When In on the Zn site (InZn) in zinc telluride (ZnTe) (charge +1, no free-carrier scattering, 1e20 defects/cm³) is calculated with r²SCAN + T-matrix and Boltzmann transport (remark: this method missed its lab check on dopants that give free carriers; the change in the bonds probably reaches beyond the atoms calculated), the average inverse relaxation time for phonon-defect scattering at 0.5 THz (mass term only) is 0.015 ns⁻¹, the average inverse relaxation time for phonon-defect scattering at 1 THz (mass term only) is 0.58 ns⁻¹, the average inverse relaxation time for phonon-defect scattering at 1.5 THz (mass term only) is 11 ns⁻¹ and the average inverse relaxation time for phonon-defect scattering at 2 THz (mass term only) is 7.6 ns⁻¹.